Computed values

C$_{16}$H$_{11}$ISe (P1) by rVV10 (remark: doubtful) => electron band mass 2.12 m_e
Co$_{2}$BaF$_{6}$ (P$\bar{3}$1m) by DFT (r2SCAN) => heat of formation -2.9 eV atom⁻¹
Hg$_{2}$GeS$_{4}$ (I$\bar{4}$2m) by GW (G₀W₀@r2SCAN) => theoretical smallest valence-to-conduction band gap at the same k-point 2.164 eV, median optical excitation energy 6.108 eV
V4Se7S (P3m1), spins ferromagnetic by r2SCAN+D3(BJ) => net spin moment 0.4 μ_B/atom
Co2AgCu (I-4m2) by DFT (PBEsol) => net spin moment 0.8 μ_B/atom
AlHg$_{2}$CuSe$_{4}$ (Cm), [001] axis strained uniaxially by +2% by DFT (r2SCAN) => mean transverse strain ε$_{trans}$ -0.406 %
CuZr (Pm-3m) by DFT (r2SCAN) => electronic DOS in a window of about ±0.2 eV centered on the Fermi energy 1.365 states/eV per atom, avg. Fermi velocity v$_{F}$ 2.933 10⁵ m/s
Zr3AlSe (Cmcm) by DFT (r2SCAN) => B$_{0}$ 110 GPa
Ir$_{4}$Mg$_{2}$SrSi$_{4}$ (I$\bar{4}$2m) by SCAN (remark: doubtful: it includes the strain energy of another functional's geometry) => heat of formation -0.8 eV atom⁻¹
TlCuPtSc (F$\bar{4}$3m) by hybrid DFT (HSE06) => theoretical bandgap 0.0 eV
GaZnCu$_{2}$Te$_{4}$ (Aem2) by MACE-MPA-0 (machine-learned potential) => volume per atom 28 Å³/atom
InAlO3 (R3c), on the lattice of BiAlO3 by DFT (PBEsol) => shear modulus (VRH average) 80.42 GPa, Young's modulus (Voigt–Reuss–Hill average) 199.3 GPa, single-crystal elastic constant C11 278.3 GPa, single-crystal elastic constant C12 99.41 GPa, single-crystal elastic constant C13 52.69 GPa, single-crystal elastic constant C33 204.6 GPa
Cu2PbSeS2 (Cc), on the lattice of Cu2GeSeS2 by DFT (r2SCAN) => B$_{0}$ 112 GPa
stannite Cu2ZnGeS4 (I-42m), +3% uniaxial strain along [001] by hybrid DFT (HSE06) => theoretical smallest valence-to-conduction band gap at the same k-point 1.783 eV, median optical excitation energy 6.880 eV, E$_{strain}$ 2.958 meV per atom, tension-positive uniaxial stress 1.897 GPa; vs measured: unstrained Cu2ZnGeS4 (stannite, I-42m): band gap = 2.25 eV (300 K, direct)
Nb$_{2}$Zr$_{2}$CN (P3m1), in the unit cell of Ta$_{2}$Nb$_{2}$CN by MS1 => electronic DOS in a window of about ±0.2 eV centered on the Fermi energy 0.537 states/eV per atom
Sn$_{3}$Ba$_{8}$GeP$_{8}$ (P1), under biaxial strain of -1.6% in the (001) plane by DFT (r2SCAN) => length of lattice vector a 7.551 Å, length of lattice vector b 8.623 Å, length of lattice vector c 9.834 Å, density 4.769 g/cc, average nearest-neighbor distance ⟨d$_{NN}$⟩ 2.729 Å, min. P–1NN distance 2.292 Å
SbGaSe2Te (R3m), at 8 GPa by DFT (LDA) => electronic DOS in a window of about ±0.2 eV centered on the Fermi energy 0.282 states/eV per atom
Sn$_{2}$Si$_{4}$C$_{5}$Ge (Pmm2) by HISS => volume per atom 13 Å³/atom
Hf4Mn2Fe3Co3 (C2/m) by DFT (PBEsol) => density 12.12 g/cc, average nearest-neighbor distance ⟨d$_{NN}$⟩ 2.524 Å, length of lattice vector a 8.463 Å, length of lattice vector b 4.874 Å, length of lattice vector c 8.272 Å, ∠(a, c) of the conventional cell 110.2 degrees
Co$_{2}$Ru$_{5}$ (C2/m), moments aligned in the same direction by DFT (LDA) => volume per atom 12 Å³/atom
AgSi$_{2}$As$_{3}$ (Cc) by DFT (r2SCAN) => volume per atom 22 Å³/atom
rhombohedral KNbO3 (R3m), +1% biaxial strain in the (10-10) plane by DFT (PBEsol) => length of lattice vector c 7.015 Å, density 4.604 g/cc, average nearest-neighbor distance ⟨d$_{NN}$⟩ 2.068 Å, min. O–1NN distance 1.881 Å, distance from oxygen to the furthest atom in its first coordination sphere 2.174 Å, strain component in the direction normal to (10$\bar{1}$0) -0.794 %; vs measured: unstrained KNbO3 (Amm2): density = 4.59 g/cm³ (298 K)
Mn3GaVSe8 (R3m) by r2SCAN-L (remark: doubtful) => net spin moment 0.5 μ_B/atom
Ni$_{5}$ZrSc$_{4}$ (P4/mmm) by DFT (r2SCAN) => volume per atom 16 Å³/atom
In$_{2}$AlSe$_{3}$ (P1) by HSE06+D3 => volume per atom 28 Å³/atom
InAlPt$_{2}$Ta$_{2}$ (P$\bar{4}$m2) by HISS => theoretical smallest valence-to-conduction band gap at the same k-point 1.715 eV
IrFeYSi$_{2}$ (I$\bar{4}$m2), under biaxial strain of +1% in the (001) plane by HISS+SOC => theoretical bandgap 0.0 eV
Lu$_{2}$C$_{2}$N$_{4}$O (C2/c), in the unit cell of La$_{2}$C$_{2}$N$_{4}$O by hybrid DFT (HSE06) => theoretical bandgap 4.4 eV
Sn$_{4}$Pd$_{2}$Ni (Cm), under biaxial strain of -4.5% in the (010) plane by DFT (PBEsol) => electronic DOS in a window of about ±0.2 eV centered on the Fermi energy 0.386 states/eV per atom, E$_{strain}$ 42.67 meV per atom, average in-plane stress (σ$_{xx}$ + σ$_{yy}$)/2 (tensile > 0) -8.683 GPa
RhMoTi$_{2}$ (Fm$\bar{3}$m) by hybrid DFT (HSE06) => theoretical bandgap 0.0 eV
Pt$_{2}$NiCo$_{21}$ (Immm) by DFT (r2SCAN) => volume per atom 11 Å³/atom
GaCd$_{2}$CuS$_{4}$ (I$\bar{4}$2m), [001] axis strained uniaxially by -1.5% by PBEsol0 => theoretical smallest valence-to-conduction band gap at the same k-point 2.492 eV